r2SCAN+rVV10 run on H-terminated Si(111), reaction SiH4(g) + H* → SiH3* + H2(g) (exchange with a surface group; the molecule's Si atom gives one of its own H atoms to the leaving group, and takes the surface's) at a surface Si atom, surface cell area 1.15 nm² (remark: not checked against measurements) finished: adsorption energy before reaction (negative if bound) = -0.12 eV, reaction energy from separated reactants to separated products = -0.18 eV, E(adsorbed products) − E(separated reactants), before desorption = -0.20 eV, product desorption energy = 0.02 eV
rev-vdW-DF2//r2SCAN+rVV10 run on a-SiO₂ surface, OH coverage 4.1 nm⁻², etch step (*O)2SiF2 + HF(g) → (*O)SiF3 + *OH (HF breaking the Si-O back bond), initial bond lengths at one Si site: Si–F 1.58 and 1.58 Å, Si–O 1.59 and 1.61 Å, cell area 1.45 nm² (remark: not checked against measurements; one patch of a glass that a learned potential made; one site of one small amorphous model; the surface is metastable, as it has a lower form) finished: adsorption energy before reaction (negative if bound) = -0.27 eV, reaction energy from the separated reactants to the product = -0.25 eV, reaction energy from the separated reactants to the product, at the best site found = -0.55 eV